Calculated properties

Cr1 Cs1 O7 V2 (space group P2/c), at T = 300 K by r2SCAN+U => κ-weighted median phonon group velocity for transport along the most conductive direction 1.8 km s⁻¹, median τ of heat-carrying phonons along the κ_max direction 6.1 ps
BaSrTa2O7 (space group Immm), at 300 K by r2SCAN => κ-weighted median phonon group velocity for transport along the most conductive direction 2.2 km s⁻¹, median τ of heat-carrying phonons along the κ_max direction 3.6 ps
BaYTe2F (space group P4/mmm), at 300 K by r2SCAN+rVV10 => κ-weighted median phonon group velocity for transport along the most conductive direction 6.4 km s⁻¹, median τ of heat-carrying phonons along the κ_max direction 2.2 ps
jeremejevite (Al6(BO3)5F3), at T = 600 K by r2SCAN => median phonon group velocity (heat-carrying modes, minimum-κ direction) 3.2 km s⁻¹, median lifetime of heat-carrying phonons along the direction of lowest thermal conductivity 4.8 ps
I1 O1 Pr1 (space group P4/nmm), at T = 300 K by r2SCAN+rVV10 => median phonon group velocity (heat-carrying modes, minimum-κ direction) 0.70 km s⁻¹, median lifetime of heat-carrying phonons along the direction of lowest thermal conductivity 22 ps
Pt2 S6 Sn1 (space group C2/m), at T = 300 K by r2SCAN+rVV10 => κ-weighted median phonon group velocity for transport along the most conductive direction 2.8 km s⁻¹, median τ of heat-carrying phonons along the κ_max direction 41 ps
O2 Sm2 Te1 (space group I4/mmm), at T = 300 K by r2SCAN => κ-weighted median phonon group velocity for transport along the most conductive direction 1.9 km s⁻¹, median τ of heat-carrying phonons along the κ_max direction 4.8 ps
Ca1 O3 Sn2 (space group Pnma), at T = 600 K by r2SCAN+rVV10 => κ-weighted median phonon group velocity for transport along the most conductive direction 1.8 km s⁻¹, median τ of heat-carrying phonons along the κ_max direction 8.8 ps
Si1 Te2 (space group P2_1/c), at T = 600 K by r2SCAN+rVV10 => median phonon group velocity (heat-carrying modes, minimum-κ direction) 0.88 km s⁻¹, median lifetime of heat-carrying phonons along the direction of lowest thermal conductivity 8.0 ps
La2 O11 Te4 (space group C2/c), at T = 300 K by r2SCAN => κ-weighted median phonon group velocity for transport along the most conductive direction 1.8 km s⁻¹, median τ of heat-carrying phonons along the κ_max direction 7.7 ps
Cl3 Cs1 Mg1 (space group P6_3/mmc), at T = 300 K by r2SCAN+rVV10 => κ-weighted median phonon group velocity for transport along the most conductive direction 2.6 km s⁻¹, median τ of heat-carrying phonons along the κ_max direction 1.6 ps
Cu(O2)F (space group C2221), at 600 K by r2SCAN+rVV10 => κ-weighted median phonon group velocity for transport along the most conductive direction 3.8 km s⁻¹, median τ of heat-carrying phonons along the κ_max direction 2.1 ps
La3 N1 O1 S2 (space group C2/m), at T = 300 K by r2SCAN => κ-weighted median phonon group velocity for transport along the most conductive direction 1.8 km s⁻¹, median τ of heat-carrying phonons along the κ_max direction 17 ps
LiFeSi2O6 pyroxene (space group P2_1/c), at T = 300 K by r2SCAN+U => median phonon group velocity (heat-carrying modes, minimum-κ direction) 2.6 km s⁻¹, median lifetime of heat-carrying phonons along the direction of lowest thermal conductivity 5.5 ps
As1 Cu1 O4 (space group C2/m), at T = 600 K by r2SCAN+rVV10 => median phonon group velocity (heat-carrying modes, minimum-κ direction) 1.2 km s⁻¹, median lifetime of heat-carrying phonons along the direction of lowest thermal conductivity 6.3 ps
YSc3S6 (space group P21/m), at 600 K by r2SCAN => median phonon group velocity (heat-carrying modes, minimum-κ direction) 1.6 km s⁻¹, median lifetime of heat-carrying phonons along the direction of lowest thermal conductivity 2.5 ps
As2 Mn2 Sr1 (space group I4/mmm), at T = 300 K by r2SCAN => κ-weighted median phonon group velocity for transport along the most conductive direction 1.4 km s⁻¹, median τ of heat-carrying phonons along the κ_max direction 4.9 ps
ramsdellite MnO2, at T = 600 K by r2SCAN+U => κ-weighted median phonon group velocity for transport along the most conductive direction 3.8 km s⁻¹, median τ of heat-carrying phonons along the κ_max direction 5.6 ps
Br1 In1 Te1 (space group P2_1/c), at T = 300 K by r2SCAN+rVV10 => κ-weighted median phonon group velocity for transport along the most conductive direction 0.92 km s⁻¹, median τ of heat-carrying phonons along the κ_max direction 9.2 ps
Ba1 O6 Pt1 Ru1 (space group P312), at T = 600 K by r2SCAN => κ-weighted median phonon group velocity for transport along the most conductive direction 2.0 km s⁻¹, median τ of heat-carrying phonons along the κ_max direction 3.0 ps
Ge1 P2 Se6 (space group R3), at T = 300 K by r2SCAN+rVV10 => median phonon group velocity (heat-carrying modes, minimum-κ direction) 1.3 km s⁻¹, median lifetime of heat-carrying phonons along the direction of lowest thermal conductivity 27 ps
NdBi2O4I (space group P4/mmm), at 300 K by r2SCAN => median phonon group velocity (heat-carrying modes, minimum-κ direction) 1.7 km s⁻¹, median lifetime of heat-carrying phonons along the direction of lowest thermal conductivity 42 ps
Er2 O4 Sr1 (space group Pnma), at T = 300 K by r2SCAN => κ-weighted median phonon group velocity for transport along the most conductive direction 2.1 km s⁻¹, median τ of heat-carrying phonons along the κ_max direction 6.6 ps
Mg1 P1 S1 Se2 (space group C2/m), at T = 300 K by r2SCAN+rVV10 => median phonon group velocity (heat-carrying modes, minimum-κ direction) 1.6 km s⁻¹, median lifetime of heat-carrying phonons along the direction of lowest thermal conductivity 43 ps